DFT results

DFT-r2SCAN gives Fe3In4 (space group C2/m) (under 16 GPa) a net spin moment of 0.00 μB per atom.
DFT-PBEsol gives Hf2VW3 (space group P4/mmm) a bulk modulus K of 202 GPa.
MACE-MPA-0 (machine-learned potential) gives MgZnHg2Te4 (space group I-42m) (ε_biax = +1% in the (001) plane) a strain-induced change in total energy of 0.882 meV/atom and an average in-plane normal stress (+ tensile, − compressive) of 0.406 GPa.
DFT-r2SCAN gives RbAgHgSe2 (space group I-4m2) (remark: doubtful) a direction-averaged hole mass mh (harmonic mean) of 1.493 m₀.
DFT-PBEsol predicts that Mn2Ag2AsS6 (space group C2/m) (C2/m order with 67% unlike pairs) (remark: not the ground state) has an average volume per atom of 19.1 Å3/atom.
DFT-HSE06 gives face-centered cubic iridium (ε_biax = +3% in the (110) plane) a mean density of states in a window of roughly ±0.2 eV centred on EF of 0.704 states/eV per atom and an avg. Fermi velocity vF of 9.745 10⁵ m/s.
DFT-HSE06 gives antimony triiodide (space group P-31m) a theoretical direct band gap of 2.298 eV. When SbI3 (R-3) is measured, the band gap is 2.2 eV.
PET-OMat-S (machine-learned potential) predicts that Ag5Se2Cl (space group C2/m) (ε_biax = +0.8% in the (001) plane) has an average volume per atom of 22.2 Å3/atom.